First-principles data

Task: estimate the r2SCAN+rVV10 result for hexagonal Al2CuAgO4 (No. 187) (-2.4% (0001) biaxial strain).
Answer: cell volume per atom 9.9 Å³/atom

Task: estimate the LDA result for rhombohedral InScS3 (No. 161).
Answer: E_form -1.33 eV per atom

Q: What does HSE06 give for AlBP2 (P-4m2)?
A: The theoretical lowest direct bandgap is 1.476 eV.

Q: What does r2SCAN+SOC give for monoclinic MoWGe4 (No. 12)?
A: The E_form is 0.02 eV per atom.

Q: What does r2SCAN give for cubic ZnPd3 (No. 221) (+0.75% (001) biaxial strain)?
A: The N(E) within ~0.2 eV of E_F is 0.989 states/eV per atom, the mean carrier speed at the Fermi energy is 3.708 10⁵ m/s, the energy relative to the unstrained structure is 0.407 meV/atom and the mean in-plane stress (negative in compression) is 0.499 GPa.

Q: What does rev-vdW-DF2 give for rock-salt TaC (Fm-3m) (-1.6% biaxial strain in the (110) plane) (remark: doubtful)?
A: The energy relative to the unstrained structure is 11.79 meV/atom.

Q: What does r2SCAN+rVV10 give for orthorhombic WTaNb (No. 74)?
A: The cell volume per atom is 18.0 Å³/atom.

Task: estimate the vdW-DF2 result for SrCaSb (I4/mmm).
Answer: cell volume per atom 36.3 Å³/atom

Task: estimate the LDA result for orthorhombic HfSi2GeSe8 (No. 35).
Answer: cell volume per atom 22.1 Å³/atom

Q: What does r2SCAN give for MgPt2Ga (I4/mmm)?
A: The resistivity–mean free path product in the basal plane is 20.04 10⁻¹⁶ Ω m² and the out-of-plane (c-axis) ρλ product is 6.734 10⁻¹⁶ Ω m².

Task: estimate the LDA result for tetragonal V2ScYO8 (No. 119).
Answer: theoretical E_g 2.77 eV

Task: estimate the SevenNet-0 (machine-learned potential) result for cubic Laves phase Co2Ti (remark: without LO-TO splitting).
Answer: highest phonon wavenumber at q = 0 (without LO–TO splitting) 394 cm^-1